At the r2SCAN+rVV10 level, the reaction Zr-O + H2O → Zr-OH + H-O of one molecule with one Zr-O bond in vitreous ZrO₂ (transition state for one 1.99 Å Zr–O bond chosen for a low TS energy, attacked Zr bonded to 6 O, leaving O bonded to 2 Zr with a bond angle of 119°) (remark: a learned potential made the glass; other bonds change too; the attacked bond doesn't fully break) shows a Zr···O separation of the attacked centre and the leaving atom of 2.12 Å, a distance of the molecule's oxygen atom from the attacked zirconium atom of 2.38 Å, a distance between the O of the molecule and the transferred H of 1.06 Å and an O(leaving)–H(transferred) distance of 1.38 Å.